Calculated properties

HSE06 on r2SCAN+rVV10 geometries predicts that a free-standing (100) slab of monoclinic (P21/c) ZrO2 with 6 cation layers (-1.5% equibiaxial strain, adsorbate-free) (remark: not checked against measurements; the k-mesh can miss a band edge) has an Eea relative to the bulk conduction-band edge (mean of both sides) of 3.10 eV.
rev-vdW-DF2//r2SCAN+rVV10 gives the reaction MoO2(acac)2 → C10H13MoO6* + H* (by C-H scission; MoO2(acac)2 = bis(acetylacetonato)dioxomolybdenum) at a full inhibitor layer of aniline (bound by aniline → C6H6N* + ½ H2; 2.6 per nm²) on clean (110) facet of Mo (simulation cell cross-section 1.54 nm²) (remark: not checked against measurements) a ΔETS (vs. separated reactants) of 0.52 eV, an activation barrier from the adsorbed state of 1.54 eV and a TS energy on the inhibited surface relative to that on the uninhibited surface, each at its best site of 6.35 eV.
DFT-HSE06 gives a calcium dopant on a zinc site (Ca_Zn) in ZnInGaO4 (indium gallium zinc oxide) (R3m) (remark: this charge state isn't settled) a closest calcium–oxygen distance, charge state 0 of 2.16 Å and a Ca dopant offset from the lattice site at q = 0 of 0.02 Å.
r2SCAN with HSE06 band edges gives a hydrogen dopant on a carbon site (H_C) in zinc-blende silicon carbide (best-case growth conditions for incorporation, μ_H = -0.71 eV and μ_C = -0.59 eV with the elemental standard states as zero) (remark: an unsure finite-size correction; not checked against measurements) a formation energy at the VBM for charge state +3 of 1.05 eV.